Calculated properties

Crystal; Space group; System; Theory; Remark; Result
wolframite-type NiMoO4; -; (010) surface, terminated by 2 O over Ni, from the bulk band edges; HSE; -; electron affinity (EA) 4.12 eV
Ag2CdSiTe2Se2; C2, no. 5; In-for-Cd substitution (In_Cd); HSE; further charges may be stable; "transition level (1+/1-) above Ev 1.24 eV; transition level (1+/1-) below Ec 0.09 eV"
Cu2PS5; P1, no. 1; -; r2SCAN+rVV10; -; heat of formation -0.20 eV per atom
La6Ge2PS3; C2/m, no. 12; neutral P vacancy defect (Vac_P), at the P-rich extreme; r2SCAN+rVV10; -; formation energy E_f 4.29 eV